Simulation summary

When an AuNb2(100) slab [P4/nmm, #129] (6.7 Å thick layer) is calculated with r²SCAN+rVV10, the electron work function is 3.85 eV.
We ran DFT-LDA on a Ge3C2(110) slab [Imm2, #44] (4.9 Å thick layer) and found that its electron work function is 4.68 eV.
We ran DFT (PBEsol) on an InCuAg4(010) slab [Amm2, #38] (8.8 Å thick layer) and found that its electron work function is 4.16 eV.
We ran hybrid DFT (HSE06) on a thin (100)-oriented layer of Pd2CeSi2 (t ≈ 8 Å, outermost Ce atoms replaced with La) (remark: doubtful) and found that its electron work function is 3.86 eV.